Task: estimate the transition-state theory on r2SCAN+rVV10 result for the reaction O-H* + GaCl3 → O-GaCl2* + HCl on a-Al2O3 (7.2 OH/nm²) (lateral cell area 1.11 nm², under 10 Pa of gas) (remark: this method missed its lab check on sticking probabilities; one patch of a glass that a learned potential made; other bonds change too; the saddle covers only part of the step; the slab has a lower form).
Answer: lg(k_rev/s⁻¹), T = 250 °C 9.7

Q: What does transition-state theory on ωB97M-V//r2SCAN+rVV10 give for the reaction O-H* + MoF6 → O-MoF5* + HF (with that O pulled off the surface) on hydroxylated monoclinic HfO2(-111), with 2.3 terminal OH and 2.3 bridging OH per nm² (1.31 nm² cell, gas at 10 Pa) (remark: r2SCAN+rVV10 missed its lab check on sticking probabilities; a lower path may exist; with estimated vibrations)?
A: The lg(k_rev/s⁻¹), T = 250 °C is 7.9 and the log10 of the reactive sticking probability at 250 °C is 0.0.

Q: What does transition-state theory on optB88-vdW//r2SCAN+rVV10 give for the reaction Ru(dmpd)2 → C14H21Ru* + H* (by C-H scission; Ru(dmpd)2 = bis(2,4-dimethylpentadienyl)ruthenium) at a full inhibitor layer of aniline (bound by aniline → C6H6N* + ½ H2; 5.4 per nm²), less one molecule per cell, on bare Cu(111) (1.48 nm² cell, gas at 10 Pa) (remark: not checked against measurements; a product has no bond to the surface, and might desorb; with estimated vibrations)?
A: The lg(k_rev/s⁻¹), T = 250 °C is -3.2.

Q: What does transition-state theory on rev-vdW-DF2//r2SCAN+rVV10 give for the reaction C4H7O* → C3H7* + CO* at a full inhibitor layer of butanoic acid (bound by nPrCOOH → C4H7O* + O* + ½ H2; 3.9 per nm²) on clean molybdenum (110) surface (1.54 nm² of surface per supercell) (remark: r2SCAN+rVV10 missed its lab check on layers' densities and losses; the products may lie far above their lowest places; with estimated vibrations)?
A: The lg(k_rev/s⁻¹), T = 250 °C is 12.3.

Q: What does transition-state theory on rev-vdW-DF2//r2SCAN+rVV10 give for the reaction HfCl4 → HfCl3* + Cl* at a full inhibitor layer of acetylacetone (enol) (bound by Hacac → C5H7O2* + ½ H2; 3.4 per nm²), less one molecule per cell, on pristine TiN(100) (lateral cell area 1.78 nm², under 10 Pa of gas) (remark: not checked against measurements; from a constrained structure, not a true saddle; the rate leaves out the wait in a deeper state, so may be far too fast; the top may be a constrained point on the way into the layer; with estimated vibrations)?
A: The lg(k_rev/s⁻¹), T = 250 °C is -3.9 and the log10 of the reactive sticking probability at 250 °C is -0.1.

Task: estimate the transition-state theory on optB88-vdW//r2SCAN+rVV10 result for the reaction C3H7O* → C3H7* + O* at a full inhibitor layer of isopropanol (bound by iPrOH → C3H7O* + ½ H2; 4.0 per nm²) on clean tungsten (110) surface (1.48 nm² of surface per supercell) (remark: r2SCAN+rVV10 missed its lab check on layers' densities and losses; a higher saddle may lie on the way; an unconfirmed saddle; an upper limit; its electronic state is in doubt; the products may lie far above their lowest places; with estimated vibrations).
Answer: lg(k_rev/s⁻¹), T = 250 °C 1.1

Task: estimate the transition-state theory on rev-vdW-DF2//r2SCAN+rVV10 result for the reaction MoCl5 → MoCl4* + Cl* at a full inhibitor layer of butanal (bound by butanal + H* → C4H9O*; 3.0 per nm²), less one molecule per cell, on hydroxylated monoclinic ZrO2(-111), with 4.5 bridging OH per nm² (1.33 nm² cell, gas at 10 Pa) (remark: not checked against measurements; an unconfirmed saddle; in the adsorbed product the ligand only bridges to the surface; other bonds change too; the true top may be higher; with estimated vibrations).
Answer: lg(k_rev/s⁻¹), T = 400 °C 8.5

Task: estimate the transition-state theory on ωB97M-V//r2SCAN+rVV10 result for the reaction O-H* + Ru(EtCp)2 → O-Ru(EtCp)* + EtCpH (Ru(EtCp)2 = bis(ethylcyclopentadienyl)ruthenium) at a full inhibitor layer of aniline (bound by aniline + OH* → C6H6N* + H2O; 3.3 per nm²), less one molecule per cell, on hydroxylated (0001) surface of hexagonal La2O3 with 10.0 OH groups per nm² (lateral cell area 1.20 nm², under 10 Pa of gas) (remark: not checked against measurements; other bonds change too; the slab has a lower form; the surface has many forms, and lower ones may exist; with estimated vibrations).
Answer: lg(k_rev/s⁻¹), T = 250 °C 10.6

Q: What does transition-state theory on rev-vdW-DF2//r2SCAN+rVV10 give for the reaction CCTBA → Co2(CO)5(C6H10)* + CO* (CCTBA = dicobalt hexacarbonyl tert-butylacetylene) at a full inhibitor layer of aniline (bound by aniline → C6H6N* + ½ H2; 1.9 per nm²) on clean ruthenium (0001) surface (lateral cell area 1.57 nm², under 10 Pa of gas) (remark: not checked against measurements; from a constrained structure, not a true saddle; other bonds change too; the top may be a constrained point on the way into the layer; with estimated vibrations)?
A: The lg(k_rev/s⁻¹), T = 250 °C is -17.7.

Task: estimate the transition-state theory on HSE06-D3(BJ)//r2SCAN+rVV10 result for the reaction C6H6N* + H* → aniline at a full inhibitor layer of aniline (bound by aniline + OH* → C6H6N* + H2O; 4.9 per nm²) on (0001)-oriented wurtzite ZnO with a hydroxyl-terminated surface carrying 5.6 bridged OH groups/nm² (1.44 nm² of surface per supercell) (remark: r2SCAN+rVV10 missed its lab check on layers' densities and losses; the polar slab has an unscreened field).
Answer: lg(k_rev/s⁻¹), T = 250 °C 5.3, E_a for desorption of the gaseous product (Arrhenius, 250 °C) 0.82 eV and common logarithm of k_des in s⁻¹ for the volatile product at 250 °C 10.0

Q: What does transition-state theory on optB88-vdW//r2SCAN+rVV10 give for the reaction C4H7O* + H2O → butanal + OH* at a full inhibitor layer of butanal (bound by butanal → C4H7O* + ½ H2; 6.1 per nm²) on bare Co(0001) (1.47 nm² cell, gas at 10 Pa) (remark: r2SCAN+rVV10 missed its lab check on layers' densities and losses; a higher saddle may lie on the way)?
A: The lg(k_rev/s⁻¹), T = 250 °C is 9.6 and the log10 of the reactive sticking probability at 250 °C is -16.4.

Task: estimate the transition-state theory on HSE06-D3(BJ)//r2SCAN+rVV10 result for the reaction Ru(EtCp)* + H2 → RuH* + EtCpH on Si(100)-(2×1), with one H on each dimer atom, carrying the product of Si-H* + Ru(EtCp)(dmpd) → Si-Ru(EtCp)* + Hdmpd (lateral cell area 1.18 nm², under 10 Pa of gas) (remark: not checked against measurements; other bonds change too; the reference surface relaxed to a lower form; the saddle may be that of another motion).
Answer: lg(k_rev/s⁻¹), T = 250 °C 3.7

Q: What does transition-state theory on r2SCAN+rVV10 give for the reaction Ru(acac)3 → C15H20O6Ru* + H* (by C-H scission; Ru(acac)3 = tris(acetylacetonato)ruthenium) on bare TiSi2(001) in the C54 phase (lateral cell area 1.57 nm², under 10 Pa of gas) (remark: this method missed its lab check on sticking probabilities; crowded by its periodic images; other bonds change too; the slab has a lower form)?
A: The lg(k_rev/s⁻¹), T = 250 °C is 12.2 and the log10 of the reactive sticking probability at 250 °C is 0.0.

Q: What does transition-state theory on rev-vdW-DF2//r2SCAN+rVV10 give for the reaction Ta(NMe2)5 → Ta(NMe2)4* + NMe2* (Ta(NMe2)5 = pentakis(dimethylamido)tantalum) at a full inhibitor layer of aniline (bound by aniline → C6H6N* + ½ H2; 3.9 per nm²), less one molecule per cell, on clean c-TaN(100), distorted (lateral cell area 1.54 nm², under 10 Pa of gas) (remark: not checked against measurements; a product has no bond to the surface, and might desorb; from a constrained structure, not a true saddle; its electronic state is in doubt; the ideal slab's distortion is peculiar to this cell; with estimated vibrations)?
A: The lg(k_rev/s⁻¹), T = 250 °C is -3.4.

Q: What does transition-state theory on r2SCAN+rVV10 give for the reaction Ru(cymene)(chd) → C16H21Ru* + H* (by C-H scission; Ru(cymene)(chd) = (1,3-cyclohexadiene)(p-cymene)ruthenium) on clean platinum (111) surface (lateral cell area 1.07 nm², under 10 Pa of gas) (remark: this method missed its lab check on sticking probabilities; a higher saddle may lie on the way; crowded by its periodic images; its electronic state is in doubt)?
A: The lg(k_rev/s⁻¹), T = 250 °C is 7.7 and the log10 of the reactive sticking probability at 250 °C is 0.0.

Task: estimate the transition-state theory on optB88-vdW//r2SCAN+rVV10 result for the reaction N-H* + Ru(EtCp)(dmpd) → N-Ru(dmpd)* + EtCpH (Ru(EtCp)(dmpd) = (2,4-dimethylpentadienyl)(ethylcyclopentadienyl)ruthenium) at a full inhibitor layer of acetic acid (bound by AcOH + NH2* → C2H3O2* + NH3; 4.3 per nm²), less one molecule per cell, on amorphous Si3N4 with surface densities of 4.3 NH2 and 4.3 NH per nm² (lateral cell area 1.16 nm², under 10 Pa of gas) (remark: not checked against measurements; a spectator ligand has slipped on or left its metal; its edge-sharing tetrahedra may be unusually reactive; one patch of a glass that a learned potential made; the slab has a lower form; with estimated vibrations).
Answer: lg(k_rev/s⁻¹), T = 250 °C 9.3

Q: What does transition-state theory on ωB97M-V//r2SCAN+rVV10 give for the reaction O-H* + MoF6 → O-MoF5* + HF (with that O pulled off the surface in the product's settled form) on amorphous InGaZnO4 with 6.9 OH per nm² (1.16 nm² cell, gas at 10 Pa) (remark: r2SCAN+rVV10 missed its lab check on sticking probabilities; a lower, reacted state exists; one patch of a glass that a learned potential made; other bonds change too; the slab has a lower form; with estimated vibrations)?
A: The lg(k_rev/s⁻¹), T = 250 °C is 7.8 and the log10 of the reactive sticking probability at 250 °C is 0.0.

Task: estimate the transition-state theory on ωB97M-V//r2SCAN+rVV10 result for the reaction Ru(EtCp)2 → RuC14H17* + H* (Ru(EtCp)2 = bis(ethylcyclopentadienyl)ruthenium) at a full inhibitor layer of aniline (bound by aniline → C6H6N* + H*; 1.4 per nm²), less one molecule per cell, on amorphous SiO2 after drying, with exposed, strained Si and a free OH coverage of 1.4 per nm² (lateral cell area 1.45 nm², under 10 Pa of gas) (remark: not checked against measurements; an unconfirmed saddle; one patch of a glass that a learned potential made; the slab has a lower form; with estimated vibrations).
Answer: lg(k_rev/s⁻¹), T = 250 °C -5.3 and log10 of the reactive sticking probability at 250 °C -5.8

Task: estimate the transition-state theory on r2SCAN+rVV10 result for the reaction Mo(PhEt)2 → Mo(PhEt)* + PhEt (Mo(PhEt)2 = bis(ethylbenzene)molybdenum) on 4H-SiC(0001) with each outermost Si atom capped by a single OH (lateral cell area 0.98 nm², under 10 Pa of gas) (remark: this method missed its lab check on sticking probabilities; a lower path may exist; crowded by its periodic images; on the hexagonally stacked one of this polytype's two terraces; the path was followed in a higher electronic state; the saddle covers only part of the step; the saddle may be that of another motion).
Answer: lg(k_rev/s⁻¹), T = 250 °C 2.6 and log10 of the reactive sticking probability at 250 °C -19.6

Task: estimate the transition-state theory on HSE06-D3(BJ)//r2SCAN+rVV10 result for the reaction Ru(C5H5)* + H2 → RuH(C5H5)* + H* (with that H on an atom that held the fragment) on amorphous Ta2O5 at an OH density of 4.7 nm⁻², with the O-Ru(C5H5)* product of RuCp2 + O-H* → O-Ru(C5H5)* + CpH (lateral cell area 1.27 nm², under 10 Pa of gas) (remark: not checked against measurements; one patch of a glass that a learned potential made; the slab has a lower form).
Answer: lg(k_rev/s⁻¹), T = 250 °C 6.2

Task: estimate the transition-state theory on rev-vdW-DF2//r2SCAN+rVV10 result for the reaction MoCl5 → MoCl4* + Cl* at a full inhibitor layer of butanethiol (bound by BuSH + OH* → C4H9S* + H2O; 5.7 per nm²) on wurtzite CoO(0001) with 5.7 bridging OH per nm² (a model of cobalt's native oxide) (1.40 nm² cell, gas at 10 Pa) (remark: not checked against measurements; a higher saddle may lie on the way; a surface atom is drawn up, over an unknown barrier; from a constrained structure, not a true saddle; its electronic state is in doubt; other bonds change too; the inhibitors move aside, over an unknown barrier; the top is only an upper limit; the top may be a constrained point on the way into the layer; this method nearly closes the oxide's gap; with estimated vibrations).
Answer: lg(k_rev/s⁻¹), T = 400 °C -1.4

Q: What does transition-state theory on HSE06-D3(BJ)//r2SCAN+rVV10 give for the reaction Ru(tmm)(CO)3 → Ru(tmm)(CO)2* + CO (Ru(tmm)(CO)3 = tricarbonyl(trimethylenemethane)ruthenium) at a full inhibitor layer of 3-hexyne (bound by hexyne + H* → C6H11*; 2.7 per nm²) on amorphous MoO3 with 4.1 OH per nm² (a model of molybdenum's native oxide) (1.46 nm² cell, gas at 10 Pa) (remark: not checked against measurements; an unconfirmed saddle; one patch of a glass that a learned potential made; with estimated vibrations)?
A: The lg(k_rev/s⁻¹), T = 250 °C is 9.4.